Computed values

| Crystal | Space group | Method | E_vac − E_VBM at the G0W0 level [eV] | Depth of the G0W0 conduction band minimum below the vacuum level at the most stable surface [eV] |
|---|---|---|---|---|
| GaBe4SbTe4 (010) surface | Imm2 | band alignment in G0W0 (on r2SCAN's bands) | 5.53 | 3.41 |
| YAsO3 (100) surface | P2_1/c | band alignment in G0W0 (on r2SCAN's bands) | 6.31 | 1.72 |